Q: What does ωB97M-V//ωB97X-D3(BJ) give for gaseous SeEtCl (name: chloro(ethyl)selenium)?
A: The Se 4p share of the extra electron's orbital in the relaxed anion is 64 %, the Cl 3p share of the extra electron's orbital in the relaxed anion is 31 % and the root-mean-square radius of the extra electron's orbital in the relaxed anion is 2.0 Å.

Q: What does ωB97M-V//ωB97X-D3(BJ) give for gaseous Se(SH) (name: (sulfanyl)selenium)?
A: The Se 4p share of the extra electron's orbital in the relaxed anion is 80 %, the S 3p share of the extra electron's orbital in the relaxed anion is 18 % and the root-mean-square radius of the extra electron's orbital in the relaxed anion is 1.8 Å.

Q: What does ωB97M-V//ωB97X-D3(BJ) give for gaseous SeCl(SMe) (name: chloro(methanethiolato)selenium)?
A: The Se 4p share of the extra electron's orbital in the relaxed anion is 62 %, the S 3p share of the extra electron's orbital in the relaxed anion is 20 %, the Cl 3p share of the extra electron's orbital in the relaxed anion is 14 % and the root-mean-square radius of the extra electron's orbital in the relaxed anion is 2.0 Å.

Q: What does ωB97M-V//ωB97X-D3(BJ) give for gaseous SeOCl2 (name: dichlorooxoselenium)?
A: The Se 4p share of the extra electron's orbital in the relaxed anion is 53 %, the O 2p share of the extra electron's orbital in the relaxed anion is 30 %, the Cl 3p share of the extra electron's orbital in the relaxed anion is 15 % and the root-mean-square radius of the extra electron's orbital in the relaxed anion is 1.7 Å.

Task: estimate the ωB97M-V//ωB97X-D3(BJ) result for gaseous SeBr2 (name: selenium dibromide).
Answer: Se 4p share of the extra electron's orbital in the relaxed anion 79 %, Br 4p share of the extra electron's orbital in the relaxed anion 21 % and root-mean-square radius of the extra electron's orbital in the relaxed anion 1.8 Å